When gaseous RuCl(NH2) (name: amidochlororuthenium) is calculated with binary-encounter-Bethe (BEB) theory on G0W0 levels//ωB97X-D3(BJ) (remark: not checked against measurements), the total ionization cross section at an incident electron energy of 10 eV is 0.142 Å², the total ionization cross section at an incident electron energy of 12 eV is 0.920 Å², the total ionization cross section at an incident electron energy of 15 eV is 2.83 Å², the total ionization cross section at an incident electron energy of 20 eV is 5.71 Å², the total ionization cross section at an incident electron energy of 30 eV is 9.35 Å² and the total ionization cross section at an incident electron energy of 50 eV is 12.1 Å².
We ran PBEsol ΔSCF on HSE06 geometries on an N atom (bonded to 4 Ga at 1.94 to 1.98 Å; 5.1 Å from the defect's centre; 1.6 Å into the GaN from the interface at the Ga face (0001) of GaN) at an N vacancy (charge +1; 3.5 Å into the Al0.25Ga0.75N from the interface at the Ga face (0001) of GaN) in a stack of Al0.25Ga0.75N grown pseudomorphically on GaN(0001) (remark: atoms' shifts narrowly missed their lab check; one small model of the interface; the alloy is an ordered stand-in) and found that its change in the same atom's N 1s binding energy on introducing the defect is 0.32 eV, its initial-state part of the defect-induced N 1s BE shift (same atom, with vs. without the defect) is 0.36 eV and its final-state component of the N 1s CLS vs. the same atom in the defect-free cell is -0.04 eV.
We ran PBE0-D3(BJ) on r2SCAN+rVV10 geometries on one H2O molecule in amorphous Nb2O5 network (at one supercell's bottleneck, with a closest H–O contact of 1.69 Å and its centre 1.68 Å from the nearest atom of the empty host) (remark: not checked against measurements; a learned potential made the glass; bonds of the glass change; for the intact gas, which may also react with the glass; what the saddle joins is unconfirmed; the barrier is only a lower bound for its path; one of the path's saddles is unconfirmed, so the barrier may be too low; a lower path may be missing) and found that its permeation barrier (highest point on the lowest-barrier path through the glass, relative to the free gas) is 0.79 eV.
When the P_Si substitutional defect at the coincidence interface formed by the Si-terminated (111) surfaces of CoSi2 and zinc-blende SiC (A = 1.10 nm² per solute, coincidence lattice of 9:13 surface meshes, azimuthal rotation 13.9°, SiC strained by 1.5% and 1.5%) is calculated with DFT-PBEsol (remark: not checked against measurements; an idealized interface, with no sites tried inside the SiC), the segregation energy at the most stable site, relative to a substitutional site in bulk CoSi2 (negative = favorable segregation) is -0.64 eV.
We ran PBEsol on HSE06 geometries on the fluorine–silicon complex (F_O–Si_Ge) in alpha-quartz GeO2 (charge 0, spin 1/2, about C1 symmetry, nucleus: O with 2 Ge at 1.74 to 1.77 Å, 1.77 Å from the atom with the most spin) (remark: this charge is never the stable one) and found that its ¹⁷O isotropic hyperfine coupling constant is -80.9 MHz, its axial component of the ¹⁷O hyperfine tensor, (A∥ − A_iso)/2 is -18.8 MHz, its ¹⁷O quadrupole coupling constant is -6.61 MHz and its site spin magnetisation (Voronoi-cell integration) is 0.120 electrons.
We ran ωB97X-D3(BJ) on the transition state of the gas-phase reaction Ru(C2H5)Cp(CO)2 + Si(NH2)(OSiH3)3 → Ru(NHSi(OSiH3)3)Cp(CO)2 + C2H6 (singlet path, step 1 of 3; second reactant: a molecular model of an amino group on oxide; surface modeled: silicon oxynitride) and found that its H-C internuclear distance for the bond formed in going from reactants to products is 1.26 angstrom and its Mayer bond order of the H–C bond formed in the reaction is 0.50.
When a C atom (bonded to 3 H and O; one of 4 alike) of intact adsorbed Ti(OMe)4 on bare Mo(110) (coverage 0.89 per nm²) is calculated with r2SCAN ΔSCF on r2SCAN+rVV10 geometries (remark: not checked against measurements), the core-level C 1s binding-energy shift (relative to C bonded to 3 H and O in gaseous Ti(OMe)4, after adding the adsorbate-free surface's work function) is -1.04 eV, the initial-state part of the C 1s shift (relative to C bonded to 3 H and O in gaseous Ti(OMe)4, after adding the adsorbate-free surface's work function) is 1.22 eV and the final-state (screening) part of the C 1s shift (relative to C bonded to 3 H and O in gaseous Ti(OMe)4, after adding the adsorbate-free surface's work function) is -2.26 eV.
We ran r2SCAN+rVV10//rev-vdW-DF2 on (CH3)2NNH2 on the methylcyclopentadienyl-modified Ir(111) slab (initial MeCp surface density 1.9 per nm²) (surface cell area 1.61 nm²) (remark: the same calculation in rev-vdW-DF2 missed its lab check on clean surfaces; the clean surface's cell may differ in width) and found that its change in E_ads with respect to the pristine surface (positive = less strongly bound) is 0.63 eV.